Simulation summary

CrMoCl6 (Fdd2) by HSE06+D3 -> largest atomic moment 2.80 μB, magnetisation 0.38 T, lead of parallel spins over the best other order 1 meV per magnetic atom
KInBr2 (Fm-3m) by HSE06 -> calculated least direct gap 4.03 eV
LaMn7O12 (Im-3) by r2SCAN -> density 5.73 g/cm³, energy above competing phases 4 meV/atom, cohesive energy 5.35 eV/atom, states at Fermi level 0.15 per eV per atom
KLuHgTe3 (R3m) by r2SCAN -> energy of formation -1.09 eV per atom
LiAl(CO3)2 (C2/c) by r2SCAN+rVV10 -> net moment 0.00 μB per atom
Ca2Be2ZrN4 (P-1) by r2SCAN -> calculated least direct gap 2.09 eV
Ra3AsI3 (C2) by r2SCAN+rVV10 -> volume 42.2 Å³ per atom
SrLaCuO4 (I4mm) by PBE -> volume 13.4 Å³ per atom
CsAuBi (Imma) by r2SCAN+rVV10 -> calculated band gap 0.00 eV
antifluorite Li2O by DD-r2SCANH -> calculated band gap 8.83 eV [observed: band gap 8.0 eV (single crystal)]
BiI3 (P6_3/m) by PBE -> net moment 0.00 μB per atom
NaReO4 (P3_121) by r2SCAN -> volume 21.3 Å³ per atom